Simulation summary

YAu2AgGa2 (P-3m1) was studied in PBEsol, where its second-order elastic constant C33 equals 109.2 GPa, its second-order elastic constant C44 equals 31.40 GPa, its Drude plasma energy ħω_p averaged over directions equals 5.900 eV, its free-carrier plasma energy in the ab plane equals 5.920 eV, its c-axis Drude plasma frequency equals 5.862 eV and its product of resistivity and electron mean free path, averaged over directions equals 11.10 10⁻¹⁶ Ω m².

InGaAl2N4 (R-3m) (-2% uniaxial strain along [0001]) was studied in r2SCAN (remark: without LO-TO splitting), where its ω_max(Γ) equals 761 cm-1.

TlGaAlP3 (P3m1, no. 156) (on the lattice of InGaAlP3) was studied in M06-2X, where its calculated E_gap equals 3.73 eV.

V6IrNi (Pm-3) was studied in rev-vdW-DF2, where its volume per atom equals 13.0 A^3/atom.

Within MACE-MPA-0 (machine-learned potential), Y3PdAg2 (P4/mmm, no. 123) is found to have a volume per atom of 23.5 A^3/atom.

Zr8ZnCdGa2 (P422, no. 89) was studied in PET-OMAD-S (machine-learned potential), where its volume per atom equals 20.1 A^3/atom.

Within PBEsol, Ti6Al2P (P-62m, no. 189) is found to have a lowest zone-centre optic mode frequency (negative when imaginary) of 140.4 cm-1, an ab-plane electron-phonon resistivity at room temperature of 133.6 μΩ cm, a phonon-limited resistivity along the c axis at room temperature of 18.03 μΩ cm, a λ of 0.267 and an electronic mean free path at room temperature of 4.221 nm.

Within MACE-MPA-0 (machine-learned potential), TiRh4 (I4/mmm) is found to have a bulk modulus of 215 GPa.

Mo2AlNi (Cmmm, no. 65) was studied in PBEsol, where its average Fermi velocity equals 3.441 10⁵ m/s, its spin polarisation near the Fermi level equals -9.27 %, its largest atomic spin magnetic moment equals 0.139 μ_B, its Drude plasma energy ħω_p averaged over directions equals 5.679 eV and its product of resistivity and electron mean free path, averaged over directions equals 8.382 10⁻¹⁶ Ω m².

CaAuB (P-6m2) (on the lattice of CaIrB) was studied in rVV10 (remark: doubtful), where its average Fermi velocity equals 5.544 10⁵ m/s.

CsMnSe2 (I-4m2, no. 119) was studied in r2SCAN+SOC, where its magnetic moment equals 1.00 μB per atom.

SrO (strontium oxide) (P6_3/mmc, no. 194) (on the lattice of BaO) was studied in M06-SX, where its calculated E_gap equals 3.15 eV. Experiment gives unstrained SrO (phase not stated) a band gap of 5.7 eV (indirect, approximate).

SrPbF6 (strontium hexafluoroplumbate) (Fm-3m, no. 225) was studied in r2SCAN (remark: doubtful), where its hole eff. mass (directional harmonic avg.) equals 5.892 mₑ.

FeCoAl2 (Fm-3m, no. 225) (at 5 GPa) was studied in HSE06, where its volume per atom equals 11.0 A^3/atom.

Zr3CuPtNiAl3 (P-6, no. 174) was studied in PBEsol (remark: doubtful: the average over energy may be far from the value at the Fermi level itself, and can even change the other way), where its density of states within about 0.2 eV of the Fermi energy equals 0.511 states/eV per atom.

Within MS1, SrCu2 (I4_1/amd, no. 141) is found to have a volume per atom of 22.1 A^3/atom.